First-principles data

Formula & Symmetry & Theory & Remark & Result \\
\hline
Li$_{4}$Sn & #166 & r2SCAN meta-GGA & - & volumetric mass density 2.71 g/cm^3; signed distance to the hull of all other phases (positive above) 16 meV/atom; atomization energy per atom 2.30 eV per atom; electronic DOS g(E$_{F}$) 0.19 per eV per atom \\
MgNd$_{2}$Sb$_{4}$ & #115 & r²SCAN+rVV10 & 4f moments left out & net magnetic moment μ 0.00 μB/atom \\
O$_{8}$P$_{2}$TiV & #12 & r²SCAN+U & - & G 68 GPa; elastic modulus 170 GPa \\
N$_{5}$Na$_{3}$Si$_{3}$ & #2 & r²SCAN, at 300 K with vibrations & - & r2SCAN volume at room temperature including vibrational effects 12.00 A^3/atom \\
As$_{2}$Ga$_{2}$Sr & #14 & r²SCAN+rVV10 & - & G 29 GPa; elastic modulus 72 GPa \\
CuGa$_{3}$Sc$_{3}$ & #12 & r2SCAN meta-GGA & - & bulk modulus B 91 GPa \\
rhodium monoboride & #194 & r2SCAN meta-GGA & - & formation energy -0.43 eV per atom \\
FePd$_{2}$Pt$_{5}$ & #139 & r2SCAN meta-GGA & - & G 77 GPa; elastic modulus 208 GPa \\